DFT results

LAK gives tetragonal CaO<sub>9</sub>Sr<sub>2</sub>Ti<sub>3</sub> (space group No. 123) (pressure: 4.5 GPa) (remark: doubtful) a hole effective mass (harmonic mean over directions) of 1.150 m_e.